r²SCAN+rVV10 shifted to the HSE06 gap predicts that RbAgZrTe2S in P2_1/m has a theoretical energy difference ΔE (absorption onset minus band gap) of 0.32 eV, a photon energy at which the direct absorption coefficient reaches 10 μm⁻¹ of 1.92 eV, an optical absorption coefficient for vertical transitions at a wavelength of 589 nm of 13 per μm and a theoretical maximum power conversion efficiency of a 0.5 μm thick solar cell from direct absorption of 11.8 %.